{"formula": "amorphous SiO2/HfO2 with an oxide layer of 75% V and 25% Zr", "xc": "DFT (r2SCAN)", "remark": "a learned potential made the glass", "threshold voltage shift [V]": -0.141, "Δt (thickness added to the stack) [Å]": 3.39, "excess energy per cation over the crystalline oxide [eV]": -0.094}
{"formula": "monoclinic ZrSe3(001)/monoclinic Al2O3(100)", "xc": "r²SCAN+rVV10", "work of interfacial separation [J m⁻²]": 0.329, "shortest film–substrate distance [Å]": 3.25, "interface dipole [eV]": -0.193}
{"formula": "zinc-blende BN(110) with a tetragonal CuAlS2(110) overlayer", "xc": "r²SCAN+rVV10 with HSE06 band edges", "valence band offset of CuAlS2 with respect to BN [eV]": 1.40, "conduction band offset of CuAlS2 with respect to BN [eV]": -1.25}
{"formula": "MoSi2(110)/1L MoSi2N4 contact", "xc": "r²SCAN+rVV10", "unrelaxed work of adhesion [J m⁻²]": 0.398, "out-of-plane spacing between the 2D layer and the electrode [Å]": 3.47, "WF of the contact [eV]": 4.16, "vacuum level change (sheet-covered minus bare surface) [eV]": -0.458}
{"formula": "rhombohedral Ga2O3(01-12)/hexagonal GaN(11-20)", "xc": "r²SCAN+rVV10", "work of interfacial separation [J m⁻²]": 3.06, "shortest film–substrate distance [Å]": 1.90, "interface dipole [eV]": -0.145}
{"formula": "bct In(001)/monoclinic Nb2Se(001)", "xc": "r²SCAN+rVV10", "work of interfacial separation [J m⁻²]": 0.948, "shortest film–substrate distance [Å]": 2.87, "ΔΦ (In relative to Nb2Se) [eV]": 0.367}
{"formula": "tetragonal SrGa4(101)/hexagonal MoS2(0001)", "xc": "r²SCAN+rVV10", "remark": "this method failed a lab check: work of separation", "work of interfacial separation [J m⁻²]": 0.869}
{"formula": "fcc Cu(100)/cubic Cu3NbS4(100), lattice match 2", "xc": "r²SCAN+rVV10", "shortest film–substrate distance [Å]": 2.30, "interface dipole [eV]": -0.125}
{"formula": "orthorhombic PtGe2(010)/cubic GaP(110)", "xc": "r²SCAN+rVV10", "shortest film–substrate distance [Å]": 2.32, "interface dipole [eV]": -0.379}
{"formula": "Mg(OH)2/PtSeTe vdW heterojunction", "xc": "r²SCAN+rVV10 with HSE06 band edges", "conduction band offset of Mg(OH)2 with respect to PtSeTe [eV]": 2.63}
{"formula": "chalcopyrite As2BeGe", "xc": "DFT (r2SCAN)", "elastic shear modulus [GPa]": 58, "elastic modulus [GPa]": 140}
{"formula": "In0.25Al0.1875Ga0.5625As/In0.5625Al0.4375As0.375P0.625 on GaAs(001)", "xc": "HSE06 with spin–orbit coupling", "conduction band offset of In0.5625Al0.4375As0.375P0.625 with respect to In0.25Al0.1875Ga0.5625As [eV]": 0.285, "valence band offset of In0.25Al0.1875Ga0.5625As with respect to In0.5625Al0.4375As0.375P0.625 [eV]": 0.396, "computed Eg(In0.25Al0.1875Ga0.5625As) [eV]": 1.26, "computed Eg(In0.5625Al0.4375As0.375P0.625) [eV]": 1.95}
{"formula": "Pnma Ni2Si(100) on I-42d CuAlTe2(110)", "xc": "r²SCAN+rVV10 with HSE06 band edges", "remark": "this method failed a lab check: a barrier's change between two metals on one substrate", "Schottky barrier height for electrons [eV]": 1.36, "Schottky barrier height for holes [eV]": 0.752}
{"formula": "rhombohedral LiPb(11-20)/trigonal CaI2(0001)", "xc": "r²SCAN+rVV10", "remark": "this method failed a lab check: work of separation", "work of interfacial separation [J m⁻²]": 0.197}
{"formula": "NiAl(110)/1L SnO contact", "xc": "r²SCAN+rVV10 with HSE06 band edges", "remark": "this method failed a lab check: a barrier's change between two contacts, against spectra", "Schottky barrier height for electrons [eV]": 1.26, "Schottky barrier height for holes [eV]": 2.72}
{"formula": "Ga2O6Sr3", "sg": "I4/mmm, #139", "xc": "DFT (r2SCAN)", "density [g/cm³]": 5.53, "energy relative to competing phases [meV atom⁻¹]": 16, "cohesive energy (E_coh) [eV per atom]": 5.20}